Computed values

Formula & Space group & System & Method & Remark & Result \\
\hline
tetragonal Y₅RhPd₄ & P4/mmm & (101) surface, slab thickness = 6.8 Å & DFT-HSE06 & doubtful: it includes the strain energy of another functional's geometry & surface energy per unit area 1.36 J m-2 \\
orthorhombic V₄C₂Si & Cmcm & neutral C vacancy defect (Va_C), 42-atom cell, chemical potentials of the pure elements & MACE-MPA-0 (machine-learned potential) & - & formation energy E_f 1.42 eV \\
wolframite-type scandium tantalate & - & Ge substitutional on O (GeO) (next to 2 Sc and 1 Ta), 1 of 16 replaced & DFT-PBEsol & - & lattice parameter along the a axis 4.801 angstrom; lattice constant b 5.912 angstrom; c 5.159 angstrom; average distance from the dopant site to its 3 nearest neighbors 2.352 angstrom; ΔV_atom/V_atom 5.382 % \\
W5Ta3Mo & Imm2 & - & DFT-r2SCAN & - & density of states within about 0.4 eV of the Fermi energy 0.474 states/eV per atom; alloy formation enthalpy from the I4/mmm parent compounds W₅Mo₄ and W₅Ta₄ -40.87 meV atom⁻¹ \\